DFT results

Task: estimate the DFT (r2SCAN) result for Y2NiSi (space group Amm2) (remark: without LO-TO splitting).
Answer: highest phonon wavenumber at q = 0 (without LO–TO splitting) 297 1/cm

Q: What does DFT (r2SCAN) give for HfPd6Zn (space group P4/mmm) (+1.5% biaxial strain in the (001) plane) (remark: without LO-TO splitting)?
A: The highest phonon wavenumber at q = 0 (without LO–TO splitting) is 208 1/cm.

Q: What does hybrid DFT (HSE06) give for Pd2AgCu3 (space group P4/mmm) (remark: without LO-TO splitting)?
A: The highest phonon wavenumber at q = 0 (without LO–TO splitting) is 208 1/cm.

Q: What does hybrid DFT (HSE06) give for Ta2Co (space group I4/mcm) (+2% biaxial strain in the (110) plane) (remark: without LO-TO splitting)?
A: The highest phonon wavenumber at q = 0 (without LO–TO splitting) is 307 1/cm.